Calculated properties

TiMoAl4 (space group I-4m2), neutral Al vacancy (next to 8 Al and 4 Ti), 48-atom cell, from the pure elements | PET-OMat-S (machine-learned potential) | E_form: 1.38 eV
PaP2 (space group P4/nmm), neutral V_P defect (8-fold site), supercell size: 24 atoms, chemical potential limit: P-rich | MACE-MPA-0 (machine-learned potential) | E_form: 1.61 eV
MgY4Ga3 (space group P4/mmm), neutral V_Ga defect (site 2 of 3), 32-atom supercell, referenced to the pure elements | DFT (r2SCAN) | E_form: 2.57 eV
HfZr3N4 (space group P-6m2), neutral V_N defect (next to 6 Zr), 32-atom supercell, referenced to the pure elements | hybrid DFT (HSE06) (remark: doubtful: it includes the strain energy of another functional's geometry) | E_form: 3.56 eV
Sr3PtSn3 (space group P-1), neutral N_i defect, 28-atom supercell, referenced to the pure elements | DFT (r2SCAN) | E_form: 0.30 eV
Sr2Pt4GaAl3 (space group P-4m2), neutral V_Al defect (5-fold site), 30-atom supercell, referenced to the pure elements | PET-MAD-S 1.6 (machine-learned potential) | E_form: 2.12 eV
MoMnNi14 (space group P4/mmm), neutral Mn_Ni defect (site 2 of 5), 32-atom supercell, referenced to the pure elements | SevenNet-0 (machine-learned potential) | E_form: -0.24 eV
Cr2Ir3B5 (space group Imm2), neutral Ir vacancy (4-fold site), 50-atom cell, from the pure elements | SevenNet-0 (machine-learned potential) | E_form: 2.22 eV
V3Mo5N8 (space group P2/m), neutral vanadium antisite on the Mo site (site 1 of 4), 32-atom supercell, referenced to the pure elements | r2SCAN+rVV10 | E_form: -1.66 eV
La3AuAl3Si2 (space group P31m), neutral La-on-Al antisite, 27-atom cell, from the pure elements | DFT (r2SCAN) | E_form: 0.94 eV
TaTi3C4 (space group Cmmm), neutral C_i defect, 32-atom supercell, referenced to the pure elements | hybrid DFT (HSE06) (remark: doubtful: it includes the strain energy of another functional's geometry) | E_form: 4.36 eV
VMo2TaS8 (space group Pmm2), neutral v_S defect (next to 2 Mo and 1 V), 24-atom supercell, referenced to the pure elements | rVV10 | E_form: 2.81 eV
anticotunnite Li2S, neutral V_Li defect (4-fold site), supercell size: 48 atoms, chemical potential limit: Li-rich | rSCAN (remark: doubtful: it includes the strain energy of another functional's geometry) | E_form: 3.38 eV
SnGe3C2 (space group P3m1), neutral C vacancy (next to 1 Ge and 3 Sn), 24-atom cell, from the pure elements | DFT (PBEsol) | E_form: -1.15 eV
IrAgCu2Al4 (space group P3m1), neutral Al_Cu defect (13-fold site), 32-atom supercell, referenced to the pure elements | DFT (LDA) (remark: doubtful: it includes the strain energy of another functional's geometry) | E_form: 0.16 eV
SrIrRh2Ga4 (space group R-3m), neutral Ir_Ga defect (13-fold site), 32-atom supercell, referenced to the pure elements | PET-OMat-S (machine-learned potential) | E_form: 1.70 eV
MgScPt4Si2 (space group Amm2), neutral V_Si defect (9-fold site), 24-atom supercell, referenced to the pure elements | PET-MAD-S 1.6 (machine-learned potential) | E_form: 2.09 eV
Hg3S2Se (space group Cm), neutral V_Hg defect (next to 2 S and 2 Se), 36-atom supercell, referenced to the pure elements | DFT (PBEsol) | E_form: 2.21 eV
Nb2VWC3 (space group R3m), neutral v_Nb defect (3-fold site), 28-atom supercell, referenced to the pure elements | hybrid DFT (HSE06) (remark: doubtful: it includes the strain energy of another functional's geometry) | E_form: 3.73 eV
PdIn6 (space group P4/mmm), neutral In vacancy (site 1 of 3), 28-atom cell, Pd-rich | DFT (PBEsol) | E_form: 0.11 eV
WSn3S5Se3 (space group Cm), neutral W_i defect, 24-atom supercell, referenced to the pure elements | r2SCAN+SOC (remark: doubtful: it includes the strain energy of another functional's geometry) | E_form: -0.22 eV
spinel SnGe2N4, neutral V_N defect, 28-atom supercell, referenced to the pure elements | hybrid DFT (HSE06) (remark: doubtful: it includes the strain energy of another functional's geometry) | E_form: 2.19 eV
Sr2MgIr4Sb3 (space group P-4m2), neutral V_Sr defect, 30-atom supercell, referenced to the pure elements | PET-MAD-S 1.6 (machine-learned potential) | E_form: 3.34 eV
CdZn3STe3 (space group Pm), neutral Zn vacancy (site 3 of 3), 32-atom cell, from the pure elements | r2SCAN+D3(BJ) | E_form: 2.87 eV